Sr3Ag3Zn8 (Immm) by r2SCAN (remark: metallic, and in good metals electrons carry most of the heat) -> bulk over shear modulus 2.51, longitudinal sound speed 3.64 km/s, transverse sound speed 1.85 km/s, mean sound speed 2.08 km/s, Debye temperature 226 K, minimum lattice thermal conductivity 0.55 W/(m K)
tetragonal CsNaSe (P4/nmm) by r2SCAN+rVV10 -> bulk over shear modulus 2.11, longitudinal sound speed 2.98 km/s, transverse sound speed 1.60 km/s, mean sound speed 1.79 km/s, Debye temperature 166 K, minimum lattice thermal conductivity 0.34 W/(m K)